Simulation summary

1. CsZr2(AsO4)3 (R-3c): DD-RSH-CAM with spin-orbit coupling theoretical bandgap energy 8.96 eV
2. intermetallic Y2In(112) surface (P63/mmc): r2SCAN meta-GGA work function φ 3.53 eV
3. Pd3Au13 (C2/m), (001) surface: r2SCAN meta-GGA surface energy per unit area 1.13 J m⁻²
4. epsilon-cobalt monosilicide: DFT (PBEsol) volumetric mass density 6.85 g/cm3, decomposition energy ΔEd (compound minus competing phases) -147 meV/atom, electronic density of states at the Fermi level N(EF) 0.16 per eV per atom; vs experiment: density 6.65 g/cm³ (cubic)
5. NaLiS (P4/nmm): r²SCAN+rVV10 volumetric mass density 1.99 g/cm3, decomposition energy ΔEd (compound minus competing phases) -16 meV/atom, cohesive energy (E_coh) 3.35 eV per atom
6. intermetallic DyCuAl3 (I4mm): r2SCAN meta-GGA (remark: 4f moments left out) net spin moment 0.00 Bohr magnetons per atom
7. hafnium zinc nitride (Hf3Zn3N) (Fd-3m), (110) facet: DFT (PBEsol) surface energy per unit area 2.14 J m⁻²
8. HgCdOSe (Pca21): HSE06 hybrid DFT theoretical minimum direct band gap 0.34 eV
9. Ba6Pt2Zn (P-31m), (10-11) surface: r2SCAN meta-GGA surface energy per unit area 0.41 J m⁻²
10. intermetallic Ba5Pd3(150) surface (C2/m): r2SCAN meta-GGA (remark: perhaps lowered by a distortion) surface energy per unit area 0.42 J m⁻²
11. strontium magnesium oxide (SrMg2O3) (Immm), (103) facet: r2SCAN meta-GGA surface energy per unit area 1.28 J m⁻²
12. double perovskite Sr2CoNbO6 (Fm-3m): r²SCAN+U, without spin-orbit coupling, averaged at 300 K, over all directions average hole effective mass 3.97 m₀
13. CdC2O2N2H6I2 (P-1): r²SCAN+rVV10 E_form -0.60 eV per atom
14. intermetallic Y2Cu2Pb (P4/mbm): r2SCAN meta-GGA net spin moment 0.00 Bohr magnetons per atom
15. ordered Gd3Ta0.25Nb0.75O7 (C2/m): r2SCAN meta-GGA E_form -3.59 eV per atom
16. ordered Hg0.5Cd0.5Se0.5S0.5 (R3m): r²SCAN+rVV10 bulk modulus 58 GPa
17. calcium iridium germanide (Ca3Ir4Ge4) (I-43m): DFT (PBEsol) bulk modulus 132 GPa
18. yttrium tantalum carbide (YTa3C4) (Cmmm), (201) facet: r2SCAN meta-GGA work function φ 3.15 eV
19. Ti4Ni4Si7 (I4/mmm): r2SCAN meta-GGA average vacancy-set energy 1.11 eV
20. Cu7Ag3 (P4/mmm), (001) surface: r2SCAN meta-GGA surface energy per unit area 1.00 J m⁻²
21. thallium copper hafnium selenide (Tl2Cu2Hf3Se8) (C2/m): HSE06 hybrid DFT theoretical bandgap energy 1.31 eV
22. lanthanum aluminum oxide (La4Al6O15) (C2/c): PBEsol, at the ground state's structure estimated energy separation from the Ce³⁺ 5d state to the conduction band minimum 0.05 eV
23. ordered Mg0.8Hg0.2S (I-4): a fit to the RPA's screening (on r²SCAN's bands) inverse screening length 1.20 Å⁻¹
24. Bi2GeS4(0001) surface (R-3m): the study of adsorption in HSE06 (starting from r²SCAN+rVV10's structures) (remark: at this coverage) Ead of H using HSE06 0.98 eV